Computed values

Compound  System  Theory  Remark  Result
amorphous oxide of Ga and Zn in the atomic ratio 1:2  Zn atom (bonded to 4 O; 3.21 Å from the defect) at an O vacancy holding one H (charge -1; as H on metal; the missing O was bonded to 1 Ga and 2 Zn; nearest metals Zn at 1.4 Å, Ga at 1.6 Å, Zn at 2.3 Å, Zn at 3.2 Å and Zn at 3.3 Å)  HSE06 on r2SCAN geometries  such values missed their lab check; a learned potential made the glass; metals trap two of the electrons, and in HSE06 such forms are almost never as stable as charge +1  quadrupole coupling C_Q of ⁶⁷Zn 19.7 MHz
amorphous oxide of In and Zn in the atomic ratio 1:5  Zn atom (bonded to 4 O; 3.84 Å from the defect) at interstitial H (charge +1; as a hydroxyl; nearest metals Zn at 2.4 Å, Zn at 2.4 Å, Zn at 2.5 Å, Zn at 2.8 Å and Zn at 2.8 Å)  r2SCAN  such values missed their lab check; a learned potential made the glass  quadrupole coupling C_Q of ⁶⁷Zn -11.8 MHz; field-gradient asymmetry η 0.74
amorphous oxide of In and Zn in the atomic ratio 1:2  Zn atom (bonded to 4 O; 3.79 Å from the defect) at interstitial H (charge -1; as a hydroxyl; nearest metals In at 2.4 Å, Zn at 2.5 Å, Zn at 2.5 Å, In at 2.6 Å and Zn at 3.4 Å)  HSE06 on r2SCAN geometries  such values missed their lab check; a learned potential made the glass; it may ionize in a larger cell; metals trap two of the electrons, and in HSE06 such forms are almost never as stable as charge +1  quadrupole coupling C_Q of ⁶⁷Zn 18.6 MHz
amorphous Ga-Zn oxide (Ga:Zn = 1:5)  Zn atom (bonded to 4 O; 2.67 Å from the defect) at interstitial H (charge +1; as a hydroxyl; nearest metals Zn at 2.5 Å, Zn at 2.6 Å, Zn at 2.6 Å, Zn at 2.7 Å and Zn at 2.7 Å)  r2SCAN  such values missed their lab check; a learned potential made the glass; includes a lasting rearrangement of the glass  quadrupole coupling C_Q of ⁶⁷Zn 25.8 MHz; field-gradient asymmetry η 0.37
amorphous oxide of In and Zn in the atomic ratio 1:3  Zn atom (bonded to 5 O; to 4 O without the defect; 3.83 Å from the defect) at an O vacancy with one H 3.7 Å away (charge -1; as H on metal; the missing O was bonded to 4 Zn; the metals nearest to the vacant site are Zn at 1.3 Å, Zn at 1.7 Å, Zn at 1.7 Å, Zn at 2.8 Å and In at 3.3 Å)  LAK on r2SCAN geometries  such values missed their lab check; a learned potential made the glass; it may ionize in a larger cell; metals trap two of the electrons, and in HSE06 such forms are almost never as stable as charge +1; includes a lasting rearrangement of the glass  quadrupole coupling C_Q of ⁶⁷Zn -10.9 MHz